DFT results

Crystal  Symmetry  System  experimental value  Method  Remark  γ$_{surf}$ [J/m^2]
TaNbGe (001)  Pnma, #62  film thickness 4.2 Å  -  PBEsol  -  2.34
Hg3SeTe2  Imm2  (010) surface, 6.8 Å film  -  PET-OMAD-S (machine-learned potential)  -  0.17
Ir$_4$CoAl$_5$ (101)  P4/mmm, #123  film thickness 11.6 Å  -  HSE06  doubtful: it includes the strain energy of another functional's geometry  3.13
MoRu (100)  C2, #5  film thickness 7.0 Å  -  PBEsol  -  3.07
Mg$_5$Rh$_6$Sn (010)  Cmmm, #65  film thickness 13.1 Å  -  MACE-MPA-0 (machine-learned potential)  -  1.49
Ti$_5$In$_2$Bi (100)  I4/mmm, #139  film thickness 10.4 Å  -  vdW-DF3-opt2  doubtful: it includes the strain energy of another functional's geometry  1.45
SrHSBr (11$\bar{2}$0)  P6$_3$mc, #186  film thickness 11.7 Å  -  PET-OMAD-S (machine-learned potential)  -  0.31
FeNi5Ga2  I4/mmm  (100) surface, 5.5 Å film  -  r2SCAN  -  1.86
IrAsTe (100)  Pmn2$_1$, #31  film thickness 17.7 Å  -  r2SCAN  -  1.40
BaCaGe (100)  Pnma, #62  film thickness 4.2 Å  -  PBEsol  -  0.56
FeCo6Ga3  P21/m  (010) surface, 4.0 Å film  -  r2SCAN  -  1.82
Ru$_2$PtCuAl$_2$ (010)  Cmmm, #65  film thickness 12.6 Å  -  MACE-MPA-0 (machine-learned potential)  -  2.26
La$_3$RuSn (010)  P2$_1$/m, #11  film thickness 3.6 Å  -  HISS  doubtful: it includes the strain energy of another functional's geometry  0.91
TaRhCoZn (100)  I$\bar{4}$m2, #119  film thickness 8.0 Å  -  PET-OMat-S (machine-learned potential)  -  2.18
BaHfSe$_3$ (110)  Cmcm, #63  film thickness 10.0 Å  -  WC  doubtful: it includes the strain energy of another functional's geometry  0.34
TaNbMoMn (110)  F$\bar{4}$3m, #216  film thickness 6.6 Å  -  HSE06  doubtful: it includes the strain energy of another functional's geometry  1.89
Sr$_2$MgS$_3$ (10$\bar{1}$0)  P$\bar{3}$m1, #164  film thickness 7.0 Å  -  PBEsol  -  0.84
TaTcIrAl (110)  F$\bar{4}$3m, #216  film thickness 8.7 Å  -  r2SCAN+SOC  doubtful: it includes the strain energy of another functional's geometry  2.89
MnP-type nickel germanide (100)  -  film thickness 10.6 Å  -  r2SCAN  -  1.97
Zr$_2$TiIr$_2$In$_3$ (010)  Amm2, #38  film thickness 6.4 Å  -  r2SCAN+SOC  doubtful: it includes the strain energy of another functional's geometry  1.94
Cu$_4$As (110)  I4/m, #87  film thickness 12.3 Å  -  PBEsol  -  1.59
Cr$_5$Fe$_3$ (010)  Cmmm, #65  film thickness 3.9 Å  -  r2SCAN+rVV10  doubtful: the reference from which the result counts may be unsound  3.32
body-centered cubic vanadium (001)  -  film thickness 7.4 Å  V (bcc, Im-3m): mean surface energy 2.5 J/m²  LDA  doubtful: it includes the strain energy of another functional's geometry  2.76
MgPt5Zn4  P4/mmm  (101) surface, 8.5 Å film  -  LDA  doubtful: it includes the strain energy of another functional's geometry  2.08